| formula | symmetry | method | result |
|---|---|---|---|
| TaAu5 | P4/mmm | HSEsol+SOC | calculated energy gap 0.00 eV |
| Zr2AgGa | P4/mmm | GGA-PBEsol | θD from the mean sound velocity 296.7 K |